DFT results

Formula  Space group  Theory  Result
D019 Fe3Ge  P63/mmc  r2SCAN meta-GGA  average Bader charge of Fe 0.16 e; average Bader charge of Ge -0.47 e
GaNiMnCr  No. 216  r2SCAN meta-GGA  reflectivity at 450 nm 39 %; reflectivity at 550 nm 43 %; reflectivity at 633 nm 48 %; reflectivity at 650 nm 49 %
NiMn3P2  No. 26  r2SCAN meta-GGA  average Bader charge of Mn 0.79 e; average Bader charge of Ni -0.05 e; average Bader charge of P -1.16 e
Sn3Gd5  No. 193  r2SCAN meta-GGA  magnetic moment per atom 4.76 μB per atom
Ba8As5Br  No. 82  HSE06 hybrid DFT  computed VBM–CBM gap 1.66 eV
Al2Os3Si3  No. 2  r²SCAN + spin-orbit coupling  electronic band gap at the r2SCAN+SOC level 0.66 eV
VNbSi2As2  No. 99  r2SCAN meta-GGA  electron occupation of the 4d subshell per niobium atom 4.5; DOS-weighted average of E − E_F over occupied Nb 4d states -3.06 eV; electron occupation of the 3d subshell per vanadium atom 4.1; DOS-weighted average of E − E_F over occupied V 3d states -2.24 eV; electron occupation of the 3p subshell per silicon atom 2.8; electron occupation of the 4s subshell per arsenic atom 1.6
NiMnNb  No. 74  r2SCAN meta-GGA  magnitude of C_Q(Mn) 7.42 MHz; highest nuclear quadrupole resonance frequency of manganese 2.08 MHz; nickel electric field gradient (V_zz) 1.56 ×10²¹ V/m²; asymmetry parameter η of the Ni EFG tensor 0.78; magnitude of C_Q(Ni) 6.12 MHz; highest nuclear quadrupole resonance frequency of nickel 3.36 MHz